First-principles data

monoclinic C<sub>6</sub>H<sub>5</sub>IO [P2<sub>1</sub>/c, #14]
functional: r2SCAN+rVV10 shifted to the HSE06 gap
n (E ∥ b, λ = 589 nm): 1.99
refractive index at 589 nm for light polarized at 29° to a: 2.05
n(589 nm) at 39° from c: 2.10